Computed values

compound & symmetry & system & functional & remark & result \\
\hline
alpha-quartz SiO2 & P3221 & C on O's site next to interstitial H, in its lowest form at each charge & r2SCAN meta-GGA & not checked against measurements & lowest principal value of the elastic dipole (positive if it expands the crystal) (charge +1, Fermi level at the valence band top) -1.4 eV; middle principal value of the elastic dipole (positive if it expands the crystal) (charge +1, Fermi level at the valence band top) 1.0 eV; highest principal value of the elastic dipole (positive if it expands the crystal) (charge +1, Fermi level at the valence band top) 3.5 eV \\
the reaction ScCl3* → ScCl2* + Cl* on Al/Sc-terminated Al3Sc(111) precovered with 16.4 Al per nm² & - & 1.16 nm² cell & optB88-vdW//rev-vdW-DF2 & the same calculation in rev-vdW-DF2 missed its lab check on clean surfaces' barriers; the barrier may be too high, as the path starts above the reactants' lowest state; the surface itself rearranges; the layer rearranges into a lower form than its reference & energy of the transition state relative to the gas-phase reactant -1.81 eV; energy of the transition state less that on the clean surface, both relative to the gas 0.53 eV \\
AlH2(dmap) adsorbed on Al-terminated θ-CuAl2(001) & - & dmap: 1-dimethylamino-2-propoxide & rev-vdW-DF2 & - & C-O bond length within the adsorbate 1.44 Å; Al-N bond length within the adsorbate 2.11 Å; longest C-N bond length within the adsorbate 1.49 Å; longest Al-H bond length within the adsorbate 1.84 Å \\
alpha-Al$_{2}$O$_{3}$ & R-3c & interstitial O, N↑ − N↓ equivalent to 1 μB at q = -1 and 0 μB at q = -2 & HSE06 hybrid DFT & one charge is never the lowest (negative U) & transition level above valence band (-1/-2) 3.83 eV; transition level below conduction band (-1/-2) 4.28 eV \\
hydroxylated (-111) surface of monoclinic ZrO$_{2}$, with 4.5 bridging OH groups per nm² & - & reaction O-[C3H9Si]* + MoCl5 → O-MoCl4* + [C3H9Si]Cl at a full inhibitor layer of (dimethylamino)trimethylsilane (bound by SiMe3(NMe2) + H* → SiC3H9* + C2H7N; 3.0 per nm²), at a gas pressure of 10 Pa, in a 1.33 nm² simulation cell & transition-state theory on HSE06-D3(BJ)//r2SCAN+rVV10 & not checked against measurements; a higher saddle may lie on the way; a surface atom is drawn up, over an unknown barrier; an unconfirmed saddle; other bonds change too; with estimated vibrations & log10 of the net rate per site in s⁻¹, ignoring competing reactions (250 °C) -0.5; log10 of the net rate per site in s⁻¹, ignoring competing reactions (400 °C) -0.5; log10 of the net rate per site in s⁻¹, ignoring competing reactions (550 °C) -0.5 \\
rutile polymorph of TiO$_{2}$ & - & P42/mnm film, (001) orientation, in-plane lattice interpolated 25% from unstrained toward RuO$_{2}$ & DD-PBE0 on r2SCAN+rVV10 geometries & not checked against measurements & computed band gap 3.00 eV \\
gaseous MoOCl(NEtMe) & - & name: chloro(ethylmethylamido)oxomolybdenum & binary-encounter-Bethe (BEB) theory on Hartree-Fock orbitals with an ωB97M-V threshold & not checked against measurements; its ionization threshold is unsure; Hartree-Fock's electronic state may differ from DFT's; a ground state's spin is unsure & total electron-impact ionization cross section at 8 eV 0.0133 Å²; total electron-impact ionization cross section at 10 eV 0.201 Å²; total electron-impact ionization cross section at 12 eV 0.531 Å²; total electron-impact ionization cross section at 15 eV 1.97 Å²; total electron-impact ionization cross section at 20 eV 5.80 Å²; total electron-impact ionization cross section at 30 eV 11.6 Å² \\
dissociation of SbOBr$_{3}$ into SbBr$_{3}$ and O in the gas phase & - & - & ωB97M-V//ωB97X-D3(BJ) & not checked against measurements & bond dissociation energy at 0 K 2.27 eV \\
w-ZnO with 2.08% Si and 2.08% compensating vacancies on the cation sublattice & - & cell and ions relaxed to zero stress, one Zn$_{46}$SiO$_{48}$ SQS cell, single ferroelectric domain & r2SCAN+rVV10 & - & clamped-ion piezoelectric constant e33 -0.66 C/m²; internal-strain part of the piezoelectric constant e33 1.96 C/m²; clamped-ion elastic constant C33 313 GPa \\
CaNiGe$_{2}$ & Cmcm & r2SCAN-optimized geometry with lattice parameters c < a < b & r2SCAN meta-GGA & - & ballistic conductance per area (across the (111) plane) 0.599 ×10¹⁵ S/m² \\
gaseous GeF4(NMe3) & - & name: tetrafluoro(trimethylamine)germanium & ωB97X-D3(BJ) & - & zero-point energy 3.682 eV \\
bimolecular gas-phase exchange SiCl(CH$_{3}$)$_{3}$ + Al(CH$_{3}$)$_{3}$ → Si(CH$_{3}$)$_{4}$ + Al(CH$_{3}$)$_{2}$Cl & - & - & CCSD(T)//ωB97X-D3(BJ) & not checked against measurements & reaction enthalpy at 298 K -62.6 kJ/mol \\